First-principles data

At the PET-MAD-S 1.6 (machine-learned potential) level, potassium silver bromide (KAgBr2) (No. 164) shows a bulk modulus of 26 GPa.